Calculations on a periodically ordered alloy containing 1 B_Si per 8 Si lattice sites in silicon (Si) in Fd-3m, no. 227 (cell formula Si7B, SG P-43m, charge 0, shear plane (111), shear direction [11-2], other σij = 0) with r2SCAN yield a change in volume when sheared to 38.5% strain of -3.3 %.